Q: What does PET-OMat-S (machine-learned potential) give for shandite Co<sub>3</sub>InSnS<sub>2</sub> ((11-20) plane strained biaxially by +3%)?
A: The energy relative to the unstrained structure is 15.96 meV/atom and the mean in-plane stress σ<sub>∥</sub> (positive = tensile) is 5.083 GPa.

Q: What does PBE give for PrPtSn (space group P-62m)?
A: The density of states within about 0.2 eV of the Fermi energy is 1.708 states/eV per atom, the spin polarization near the Fermi level is 84.93 % and the maximum local spin moment is 1.994 Bohr magnetons.